DFT (PBEsol) gives a (0001)-oriented film of Co (cobalt) (thickness ≈ 14 Å, Ag substituted for the outermost Co) a density of states within about 0.2 eV of the Fermi level of 0.770 states/eV per atom, a spin polarisation near the Fermi level of -58.04 % and a largest spin moment on one atom of 1.658 μB.

DFT (PBEsol) gives CsCl-type rhodium aluminide a density of states within about 0.2 eV of the Fermi level of 0.293 states/eV per atom and a mean Fermi velocity of 5.414 10⁵ m/s.

r2SCAN meta-GGA gives the (010) surface of IrPdGe2 in Pmc2_1 (18.6 Å thin film) a density of states within about 0.2 eV of the Fermi level of 0.198 states/eV per atom.

DFT (PBEsol) predicts that the (10-10) surface of MnPdGe in P-62m (16.2 Å thin film) has a density of states within about 0.2 eV of the Fermi level of 0.421 states/eV per atom, a spin polarisation near the Fermi level of -30.47 % and a largest spin moment on one atom of 3.504 μB.

r2SCAN meta-GGA predicts that the (010) surface of Ba3Al2Si2 in Immm (7.7 Å thin film) has a density of states within about 0.2 eV of the Fermi level of 0.639 states/eV per atom.

WC+SOC predicts that a (0001) film of Ag (about 7 Å thick, with In for the outermost Ag) (remark: doubtful) has a density of states within about 0.2 eV of the Fermi level of 0.309 states/eV per atom.

DFT (PBE) gives B2 NiAl in Pm-3m a density of states within about 0.2 eV of the Fermi level of 0.416 states/eV per atom and a mean Fermi velocity of 7.303 10⁵ m/s.

RPBE predicts that the (001) surface of Al2Cu in Immm (16.6 Å film) has a density of states within about 0.2 eV of the Fermi level of 0.320 states/eV per atom.